First-principles data

Crystal & Space group & Case & Method & Remark & Result & expt. \\
\hline
Co2 Ni1 Pt1 & No. 139 & (1 0 0) facet, 5.4 Å slab & HSE12s & doubtful: the cells may be in different spin or electronic states, so their differences needn't come from the stated change & magnetization M 1.47 Bohr magnetons per atom & - \\
Cl4 Os1 & No. 65 & neutral Cl monovacancy (V$_{Cl}$) (2-fold site), periodic cell with 30 atoms & r2SCAN+D3(BJ) & - & mean outward displacement of first-shell atoms from the defect site 0.011 Å; maximum displacement of a host atom from its unrelaxed position 0.181 Å & - \\
Ga1 Ni2 V1 & No. 225 & - & AM05 & - & D(E) averaged from about 0.4 eV below to about 0.4 eV above E$_{F}$ 1.072 states/eV per atom & - \\
Cl6 Mg1 Rb1 Rh1 & No. 149 & Br on the Cl site (Br$_{Cl}$), site fraction 1/18 & HSE06 & - & calculated largest spacing between adjacent energy levels near the Fermi level 3.533 eV; calculated energy gap between occupied and unoccupied states 3.533 eV & - \\
Ba1 In2 Y1 & No. 123 & (1 1 0) facet, 11.0 Å slab & HSE06 & - & D(E) averaged from about 0.2 eV below to about 0.2 eV above E$_{F}$ 0.397 states/eV per atom & - \\
Mo2 Se3 Te1 & No. 12 & - & HSE06+D3 & - & mean layer spacing 6.719 Å & - \\
Hf2 Zr7 & No. 189 & Ta on the Zr site (Ta$_{Zr}$) (11-fold site), site fraction 1/21 & SevenNet-0 (machine-learned potential) & - & ΔE$_{sub}$ 0.30 eV & - \\
N4 Sc3 Zr1 & No. 65 & C on the N site (C$_{N}$) (next to 4 Sc and 2 Zr), site fraction 1/16 & r2SCAN & - & lattice constant a 6.407 Å; lattice parameter b 9.050 Å; length of lattice vector c 3.205 Å; mean dopant–neighbour distance over the 6 closest atoms 2.262 Å; relative change in mean atomic volume 0.755 % & - \\
alpha-As2Te3 & C2/m & Fe substituting for Te (site 3 of 3), 1 in 18 & HSE06 & - & calculated largest spacing between adjacent energy levels near the Fermi level 0.473 eV; calculated energy gap between occupied and unoccupied states 0.473 eV; net magnetic moment of the simulation cell (spin only) 2 μB; maximum local spin moment 2.989 μB & undoped As2Te3 (C2/m): band gap = 1.0 eV (298 K) \\
Ba1 Cu1 Ni1 O5 Y1 & No. 99 & neutral interstitial O (O$_{i}$), 36-atom cell, μ$_{i}$ = μ$_{i}$(pure element) & HSE06 & doubtful: it includes the strain energy of another functional's geometry & formation enthalpy -0.63 eV & - \\
Al2 Nb1 Rh1 & No. 123 & (1 1 0) facet, 8.3 Å slab & HSE06 & - & calculated energy band gap 0.00 eV & - \\
Hf1 Rh6 Si4 & No. 187 & - & TM & - & D(E) averaged from about 0.4 eV below to about 0.4 eV above E$_{F}$ 0.410 states/eV per atom & - \\